| Crystal | Symmetry | System | Theory | Result |
|---|---|---|---|---|
| rhombohedral Mg3ZnSe4 | R-3m | - | MACE-MPA-0 (machine-learned potential) | frequency of the lowest Γ-point optical mode (negative values denote imaginary frequencies) 50.59 1/cm |
| infinite-layer CaCuO2 | - | ε_[100] = +2%, uniaxial | rev-vdW-DF2 | frequency of the lowest Γ-point optical mode (negative values denote imaginary frequencies) 92.94 1/cm |
| Zr5Li | P4/mmm | - | PET-MAD-S 1.6 (machine-learned potential) | frequency of the lowest Γ-point optical mode (negative values denote imaginary frequencies) 56.41 1/cm |
| orthorhombic magnesium metastannate | Cmcm | - | MACE-MPA-0 (machine-learned potential) | frequency of the lowest Γ-point optical mode (negative values denote imaginary frequencies) -106.0 1/cm |
| In4Se3S | R3m | +1% uniaxial strain along [11-20], other dimensions held | MACE-MPA-0+D3(BJ) (machine-learned potential) | frequency of the lowest Γ-point optical mode (negative values denote imaginary frequencies) 17.09 1/cm |
| Mg2PbO4 | Fd-3m | - | DFT (PBEsol) | frequency of the lowest Γ-point optical mode (negative values denote imaginary frequencies) 103.9 1/cm |
| rhombohedral RbLi2Sb | R3m | - | PET-OMat-S (machine-learned potential) | frequency of the lowest Γ-point optical mode (negative values denote imaginary frequencies) 36.40 1/cm; average lattice thermal conductivity at 300 K 1.072 W m⁻¹ K⁻¹; 300 K lattice thermal conductivity (LTC) transverse to the c axis 1.295 W m⁻¹ K⁻¹; lattice thermal conductivity parallel to c (300 K) 0.626 W m⁻¹ K⁻¹; average κL at 300 K (isotopically pure) 1.082 W m⁻¹ K⁻¹ |
| tetragonal lithium gallium ditelluride | I4/mcm | - | DFT (r2SCAN) | frequency of the lowest Γ-point optical mode (negative values denote imaginary frequencies) -123.9 1/cm |
| tetragonal GdCuOSe | P4/nmm | ε_[100] = +2.25%, uniaxial | MACE-MPA-0 (machine-learned potential) | frequency of the lowest Γ-point optical mode (negative values denote imaginary frequencies) 36.19 1/cm |
| wurtz-kesterite Ag2ZnSiS4 | - | ε_[001] = -3%, uniaxial | DFT (r2SCAN) | frequency of the lowest Γ-point optical mode (negative values denote imaginary frequencies) 33.83 1/cm |
| orthorhombic LaLu3O6 | Pmn2_1 | -1% (100) biaxial strain | DFT (r2SCAN) | frequency of the lowest Γ-point optical mode (negative values denote imaginary frequencies) 49.88 1/cm; direction-averaged optical dielectric constant 4.598; direction-averaged n(0) 2.144 |
| Ag3Y6Al2In | Immm | - | DFT (r2SCAN) | frequency of the lowest Γ-point optical mode (negative values denote imaginary frequencies) 28.72 1/cm |